First-principles data

Crystal & Symmetry & Functional & Result \\
\hline
Ba4 Hf1 S6 & R-3c, rhombohedral & r2SCAN+rVV10 & B/G 1.67; vl 4.28 km/s; vt 2.47 km/s; average speed of sound 2.74 km/s; characteristic Debye temperature Θ 268 K; minimal lattice thermal conductivity (k_min) 0.55 W/mK \\
Ca1 Ir1 Pt1 Si2 & I-4m2, tetragonal & DFT-r2SCAN & interband contribution to ε2 at 0.5 eV 21; interband contribution to ε2 at 0.75 eV 27; interband contribution to ε2 at 1 eV 29; interband contribution to ε2 at 1.25 eV 26; interband contribution to ε2 at 1.5 eV 21; interband contribution to ε2 at 2 eV 17 \\
Co2 P2 Sc1 & P4/nmm, tetragonal & DFT-r2SCAN & avg. Im ε_inter for λ from 800 to 2500 nm 21 \\
Ca1 Ga2 & P63/mmc, hexagonal & DFT-r2SCAN & ħω_p (intraband, unscreened) 1.95 eV; smallest principal value of unscreened ħω_p 1.48 eV; first (lowest) plasmon energy 13.26 eV; fraction of incident sunlight absorbed by an opaque specimen 40 %; T_lum (film thickness 10 nm) 9 %; hyperbolic bandwidth 0.00 eV \\